Simulation summary

When a P substitutional on Te in NiAs-type MgTe (site fraction 1/24) is calculated with TM (remark: doubtful: it includes the strain energy of another functional's geometry), the substitution energy is 1.62 eV.
We ran r2SCAN+D3(BJ) on a Fe substitutional on Nb in NbWS4 (space group P-6m2) (site fraction 1/4) and found that its substitution energy is 2.22 eV.
We ran DFT-PBEsol on a Ge substitutional on B in RbBC4N4 (space group I4_1/a) (site fraction 1/4) (remark: doubtful: the cell's symmetry or starting geometry may have kept it from a lower structure) and found that its substitution energy is 4.42 eV.
We ran rVV10 on a Sb substitutional on Ta in 2H-TaSe2 (site fraction 1/8) and found that its substitution energy is 3.07 eV.
When Se substituting for S (next to 3 Cd) in PbCd3S4 (space group Cm) (1 in 16) is calculated with BEEF-vdW (remark: doubtful: it includes the strain energy of another functional's geometry), the substitution energy is 0.25 eV.
When a Ti substitutional on In in Ga2In2P3As (space group Amm2) (site fraction 1/8) is calculated with DFT-PBEsol, the substitution energy is 0.07 eV.
When Bi substituting for Sn in Ag6InSn (space group P-6m2) (1 in 6) is calculated with optPBE-vdW, the substitution energy is 0.28 eV.
We ran DFT-PBEsol on a La substitutional on Mg in Zn2Cd3MgO6 (space group Pm) (site fraction 1/4) and found that its substitution energy is -2.11 eV.
We ran HSE06+D3(BJ) on a Ga substitutional on Nb (next to 3 S and 3 Se) in Sn2Nb2S7Se (space group P3m1) (site fraction 1/6) and found that its substitution energy is 1.88 eV.
We ran DFT-PBEsol on a Cu substitutional on Au in Au2Nb (space group Cmcm) (site fraction 1/24) and found that its substitution energy is 0.49 eV.
When a Ti substitutional on Sc (next to 2 As, 3 Sb and 1 Te) in Sc4Sb2AsTe (space group P2/m) (site fraction 1/16) is calculated with DFT (LDA) (remark: doubtful: it includes the strain energy of another functional's geometry), the substitution energy is 1.63 eV.
We ran hybrid DFT (HSE06) on a Ru substitutional on S (3-fold site) in Sb2AsS2 (space group C2/m) (site fraction 1/12) (remark: doubtful: it includes the strain energy of another functional's geometry) and found that its substitution energy is 2.25 eV.